Calculated properties

Compound; Symmetry; System; Method; Result
CuAl; P2₁/m; -; AM05; "D(E) averaged from about 0.4 eV below to about 0.4 eV above EF 0.263 states/eV per atom; Drude plasma energy ħω_p averaged over directions 8.174 eV; direction-averaged ρλ 8.802 10⁻¹⁶ Ω m²"
AgZnCa₃Ba; Imm2; -; HISS; "D(E) averaged from about 0.4 eV below to about 0.4 eV above EF 0.736 states/eV per atom; ΔH_mix relative to BaCa₃Zn₂ (P4mm) and BaCa₃Ag₂ (P4mm) 6.392 meV/atom"
rock-salt SbAl; -; -; DFT-LDA; D(E) averaged from about 0.4 eV below to about 0.4 eV above EF 0.507 states/eV per atom
Sc₆As₂PS₃; C2/m; -; DFT (PBEsol); "D(E) averaged from about 0.4 eV below to about 0.4 eV above EF 0.383 states/eV per atom; G_Hill 64.05 GPa; Hill Young's modulus EH 158.4 GPa; maximum phonon frequency at Γ (simulation cell) 341.7 cm-1; ΔH_mix relative to Sc₂AsS (R3̄m) and Sc₂PS (R3̄m) 1.524 meV/atom; Poisson's ratio (Hill) 0.237"
CdO; Fm-3m; -; DFT-LDA; "D(E) averaged from about 0.4 eV below to about 0.4 eV above EF 0.284 states/eV per atom; maximum phonon frequency at Γ (simulation cell) 449.5 cm-1"
Cu₈Pt₃Ni; P3̄m1; -; PBEsol+SOC; D(E) averaged from about 0.4 eV below to about 0.4 eV above EF 0.458 states/eV per atom
Ag₂RuSc₃; P4/mmm; -; MS-B86bl; D(E) averaged from about 0.4 eV below to about 0.4 eV above EF 0.652 states/eV per atom
BaAl2GaSi; I4mm; -; HSE06 hybrid DFT; "D(E) averaged from about 0.4 eV below to about 0.4 eV above EF 0.343 states/eV per atom; maximum phonon frequency at Γ (simulation cell) 317.8 cm-1"
Pb₃SnGe₂Si₂; C2; -; LAK; D(E) averaged from about 0.4 eV below to about 0.4 eV above EF 0.112 states/eV per atom
YZr4O9; P1; at 10 GPa; r2SCAN meta-GGA; D(E) averaged from about 0.4 eV below to about 0.4 eV above EF 0.272 states/eV per atom
Al₆Pt₄RhRu; I4/mmm; -; DFT (PBEsol); D(E) averaged from about 0.4 eV below to about 0.4 eV above EF 0.286 states/eV per atom
Al₄V₂Hf; I4/mmm; -; LAK; D(E) averaged from about 0.4 eV below to about 0.4 eV above EF 0.500 states/eV per atom